crystal; symmetry; system; functional; result
Ba2ZrPdO6; Fm-3m, no. 225; Ti_Zr center, on 1 of 4 sublattice sites; HISS; "calculated largest eigenvalue gap in the neighborhood of the Fermi level 3.033 eV; calculated HOMO-LUMO gap 3.033 eV"
In5GaN5Sb; P3m1, no. 156; neutral V_N center (site 4 of 5), 36 atoms per supercell; HSE; density of electronic states g(E) within roughly 0.4 eV on either side of the Fermi level 0.114 states/eV per atom
AgIn3As2Se2; P-4m2, no. 115; Sn_As center, on 1 of 8 sublattice sites; HSE; calculated HOMO-LUMO gap 0.000 eV
ordered Zr0.6Ti0.4S2; C2/m, no. 12; -; rVV10; average interlayer spacing 5.802 Å
BaAg2VSeS3; P1, no. 1; -; GGA-PBEsol; calculated band gap 0.00 eV
Cr6Rh5Pt; Immm, no. 71; (001) face, thickness t = 16.7 Å; r²SCAN; "density of electronic states g(E) within roughly 0.2 eV on either side of the Fermi level 1.011 states/eV per atom; spin polarization near the Fermi level 35.05 %; maximum site-projected spin moment 3.431 Bohr magnetons"
Nb4N5; I4/m, no. 87; O_N center (5-fold site), on 1 of 20 sublattice sites; r²SCAN; density of electronic states g(E) within roughly 0.4 eV on either side of the Fermi level 0.240 states/eV per atom
Bi3AsSe3; P21/m; -; MACE-MPA-0+D3(BJ) (machine-learned potential); bulk modulus B 41 GPa